First-principles data

DFT (r2SCAN) gives a Ga atom (with a share of the trapped electrons; neighbours O at 1.91, 1.92 and 1.94 Å; nearest metal Zn at 2.51 Å; 1.72 Å from the defect) at an O vacancy holding one H (charge -1; as H on metal; the missing O was bonded to 1 Ga and 2 Zn; nearest metals Zn at 1.6 Å, Ga at 1.7 Å, Zn at 2.1 Å, Zn at 2.8 Å and Zn at 3.7 Å) in low-density a-InGaZnO4 (ρ = 5.24 g/cm³) (remark: such values missed their lab check; a learned potential made the glass; it may ionize in a larger cell; metals trap two of the electrons, and in HSE06 such forms are almost never as stable as charge +1) a nuclear quadrupole coupling constant C_Q of ⁷¹Ga of -18.3 MHz and a quadrupolar asymmetry of 0.64.